Simulation summary

Si(111) with one F on each top Si atom, etch step (*Si)3Si• + BCl3(g) → (*Si)3SiCl + BCl2(g) (the dangling bond taking Cl from BCl3), periodic surface cell, 1.15 nm² in area / r2SCAN+rVV10 / length of the Si–Cl bond formed in the reaction, in the product geometry 2.06 Å
β-Si3N4(0001) with 6.0 NH2 and 6.0 NH per nm², etch step (*N)2(*NH)SiF + HCl(g) + NH3(g) → (*N)2SiClF···*NH2 + NH3(g) (HCl adding across the Si-N back bond (to *NH), with NH3 as the proton's relay), 1.50 nm² cell / r2SCAN+rVV10 / r(Si–Cl) (newly formed bond, product) 2.25 Å / r(N–H) (newly formed bond, product) 1.04 Å
α-cristobalite SiO2(101) with a single-silanol density of 4.9 × 10^14 cm⁻², etch step (*O)3Si(OH) + HCl(g) + H2O(g) → (*O)3SiCl + H2O(g) + H2O(g) (HCl replacing OH, with H2O as the proton's relay), periodic surface cell, 1.63 nm² in area / r2SCAN+rVV10 / length of the Si–Cl bond formed in the reaction, in the product geometry 2.04 Å